formula	symmetry	system	theory	remark	result
Ag5Ge	R32	-	PBEsol	without LO-TO splitting	maximum zone-center phonon frequency (no LO-TO splitting) 177 cm-1
Tl4MoS4	#215	-	LDA	-	near-Fermi-level density of states (DOS, window half-width ≈ 0.2 eV) 0.563 states/eV per atom
Mo3Al2C	P4132	-1.6% uniaxial strain along [111]	PET-MAD-S 1.6 (machine-learned potential)	-	E(ε) − E(0) 3.941 meV atom⁻¹; uniaxial stress (tension positive) -5.958 GPa
NiAgSn6	P-3	-	HSE06	-	calculated VBM–CBM gap 0.0 eV
AgIrS2	#164	-	vdW-DF-cx	-	elastic stiffness c13 90.92 GPa; elastic stiffness c33 120.8 GPa; elastic stiffness c44 2.48 GPa; Poisson's ratio ν_H in the Hill approximation 0.441
Mo4InAlC2	#187	-	PET-OMat-S (machine-learned potential)	-	average volume per atom 14 Å^3/atom
Bi2Sb2Se3	R-3m	-	PET-OMAD-S+D3(BJ) (machine-learned potential)	-	B_0 46 GPa
La2YO2	I4/mmm	+1.2% uniaxial strain along [100]	r2SCAN	-	average volume per atom 30 Å^3/atom
CsCl-type PdIn	-	+2.4% biaxial strain in the (110) plane	HSE06	-	near-Fermi-level density of states (DOS, window half-width ≈ 0.2 eV) 0.257 states/eV per atom; average Fermi velocity 13.90 10⁵ m/s
HfZr2N3	#11	-	MACE-MPA-0 (machine-learned potential)	-	minimum optical phonon frequency ω_min at the Γ point (imaginary modes negative) 92.63 cm-1
CrCu3	Pmmn	+1% biaxial strain in the (001) plane	r2SCAN	-	net magnetization 0.0 μ_B/atom
CuPb4S2Te3	#107	-	WC	-	near-Fermi-level density of states (DOS, window half-width ≈ 0.2 eV) 0.377 states/eV per atom